formula	space group	theory	remark	result
Fe₂(SO₄)₃ (iron(III) sulphate)	R3̄	r2SCAN+U	-	percentage lattice strain Δa/a at 1% volume dilatation 0.38; percent change in lattice parameter c per 1% change in volume 0.23
Ca₅Sb₃	P6₃/mcm	r2SCAN+rVV10	-	percentage lattice strain Δa/a at 1% volume dilatation 0.22; percent change in lattice parameter c per 1% change in volume 0.55
GdCu2O4	C2/c	r²SCAN	-	percentage lattice strain Δa/a at 1% volume dilatation 0.42; percent change in lattice parameter b per 1% change in volume 0.17; percent change in lattice parameter c per 1% change in volume 0.38
Y₃HfN₄	Cmmm	r²SCAN	-	percentage lattice strain Δa/a at 1% volume dilatation 0.33; percent change in lattice parameter b per 1% change in volume 0.33; percent change in lattice parameter c per 1% change in volume 0.34
AgZnF₄	P2₁/c	r²SCAN	-	percentage lattice strain Δa/a at 1% volume dilatation 0.36; percent change in lattice parameter b per 1% change in volume 0.13; percent change in lattice parameter c per 1% change in volume 0.68
Sr2ZnO3	Pnma	r²SCAN	-	percentage lattice strain Δa/a at 1% volume dilatation 0.28; percent change in lattice parameter b per 1% change in volume 0.30; percent change in lattice parameter c per 1% change in volume 0.42
Ca₂MgO₃	P3̄m1	r²SCAN	-	percentage lattice strain Δa/a at 1% volume dilatation 0.35; percent change in lattice parameter c per 1% change in volume 0.31
HoCr6Ge6	Amm2	r²SCAN	-	percentage lattice strain Δa/a at 1% volume dilatation 0.16; percent change in lattice parameter b per 1% change in volume 0.43; percent change in lattice parameter c per 1% change in volume 0.42
Fe3B2	P4/mbm	r²SCAN	-	percentage lattice strain Δa/a at 1% volume dilatation 0.30; percent change in lattice parameter c per 1% change in volume 0.41
Sc3Hf5N8	R-3m	r²SCAN	-	percentage lattice strain Δa/a at 1% volume dilatation 0.34; percent change in lattice parameter c per 1% change in volume 0.33
RbAsO₂ (rubidium metaarsenite)	Pbcm	r²SCAN	-	percentage lattice strain Δa/a at 1% volume dilatation 0.60; percent change in lattice parameter b per 1% change in volume 0.27; percent change in lattice parameter c per 1% change in volume 0.13
BaNb₂O₆ (barium metaniobate)	Pmma	r²SCAN	-	percentage lattice strain Δa/a at 1% volume dilatation 0.48; percent change in lattice parameter b per 1% change in volume 0.22; percent change in lattice parameter c per 1% change in volume 0.30
montebrasite (LiAl(PO₄)(OH))	-	r²SCAN	-	percentage lattice strain Δa/a at 1% volume dilatation 0.34; percent change in lattice parameter b per 1% change in volume 0.28; percent change in lattice parameter c per 1% change in volume 0.37
BaPr2NiO5	Immm	r2SCAN+U	-	percentage lattice strain Δa/a at 1% volume dilatation 0.30; percent change in lattice parameter b per 1% change in volume 0.38; percent change in lattice parameter c per 1% change in volume 0.32
Ag₂BeSnTe₄	I4̄2m	r2SCAN+rVV10	-	percentage lattice strain Δa/a at 1% volume dilatation 0.36; percent change in lattice parameter c per 1% change in volume 0.27
CoPd₂	I4/mmm	r²SCAN	-	percentage lattice strain Δa/a at 1% volume dilatation 0.31; percent change in lattice parameter c per 1% change in volume 0.38
Cd2SnGeAs4	I-4	r2SCAN+rVV10	-	percentage lattice strain Δa/a at 1% volume dilatation 0.32; percent change in lattice parameter c per 1% change in volume 0.35
chalcopyrite CuInSe2	I-42d	r²SCAN	-	percentage lattice strain Δa/a at 1% volume dilatation 0.34; percent change in lattice parameter c per 1% change in volume 0.32
Bi₂O₂Se (bismuth oxyselenide)	I4/mmm	r²SCAN	-	percentage lattice strain Δa/a at 1% volume dilatation 0.26; percent change in lattice parameter c per 1% change in volume 0.48
Pt₃Ga	I4/mcm	r²SCAN	-	percentage lattice strain Δa/a at 1% volume dilatation 0.34; percent change in lattice parameter c per 1% change in volume 0.32
Ag₂NiO₂	R3̄m	r2SCAN+U	In frozen waves, with the same functional and other k-points, the mode nearest to the one at 239 cm⁻¹ lies at 228, so that frequency is doubtful	percentage lattice strain Δa/a at 1% volume dilatation 0.36; percent change in lattice parameter c per 1% change in volume 0.28
CoF₂ (cobaltous fluoride)	P4₂/mnm	r2SCAN+U	-	percentage lattice strain Δa/a at 1% volume dilatation 0.41; percent change in lattice parameter c per 1% change in volume 0.17
orthorhombic Tb₂TiO₅	-	r²SCAN	-	percentage lattice strain Δa/a at 1% volume dilatation 0.43; percent change in lattice parameter b per 1% change in volume 0.29; percent change in lattice parameter c per 1% change in volume 0.28
C16 copper dialuminide	-	r²SCAN	-	percentage lattice strain Δa/a at 1% volume dilatation 0.33; percent change in lattice parameter c per 1% change in volume 0.35
RuP₃O₉	C2/c	r²SCAN	-	percentage lattice strain Δa/a at 1% volume dilatation 0.37; percent change in lattice parameter b per 1% change in volume 0.14; percent change in lattice parameter c per 1% change in volume 0.48
1T-zirconium(IV) telluride	P3̄m1	r2SCAN+rVV10	-	percentage lattice strain Δa/a at 1% volume dilatation 0.21; percent change in lattice parameter c per 1% change in volume 0.59
Y3PN5	I4/mcm	r²SCAN	-	percentage lattice strain Δa/a at 1% volume dilatation 0.38; percent change in lattice parameter c per 1% change in volume 0.23
LiNbF₆ (lithium hexafluoroniobate)	R3̄	r²SCAN	-	percentage lattice strain Δa/a at 1% volume dilatation 0.51; percent change in lattice parameter c per 1% change in volume -0.01
Ti₁₀Ga₆N	P3̄1m	r²SCAN	-	percentage lattice strain Δa/a at 1% volume dilatation 0.29; percent change in lattice parameter c per 1% change in volume 0.42
Ti₃Ta₂C₄	C2/m	r²SCAN	-	percentage lattice strain Δa/a at 1% volume dilatation 0.37; percent change in lattice parameter b per 1% change in volume 0.34; percent change in lattice parameter c per 1% change in volume 0.37
IrB₂ (iridium diboride)	Pmmn	r²SCAN	In frozen waves, with the same functional and other k-points, the mode nearest to the one at 77 cm⁻¹ lies at 62, so that frequency is doubtful	percentage lattice strain Δa/a at 1% volume dilatation 0.48; percent change in lattice parameter b per 1% change in volume 0.28; percent change in lattice parameter c per 1% change in volume 0.24
selenate jarosite RbFe₃(SeO₄)₂(OH)₆	-	r2SCAN+U	-	percentage lattice strain Δa/a at 1% volume dilatation 0.16; percent change in lattice parameter c per 1% change in volume 0.69